First-principles data

Formula	Space group	Method	Calculated band-gap energy [eV]	measured
Ag3F7Ni2	#12	r²SCAN+U	1.55	-
CsKS4V2	#82	GGA-PBE	0.00	-
FeVO4 (iron vanadate)	#30	HSE	2.92	FeVO4 (P-1): optical gap = 2.1 eV
Na2O7Si2Zn2	#5	r²SCAN	3.90	-